Calculated properties

| crystal | symmetry | case | theory | result |
|---|---|---|---|---|
| HfZrS2Se2 | C2/m, monoclinic | - | MACE-MPA-0+D3(BJ) (machine-learned potential) | volume per atom 22.9 Å^3/atom |
| ThSbTe | P4/nmm, tetragonal | (100) face, 8.8 Å film | r2SCAN | surface energy 0.68 J/m² |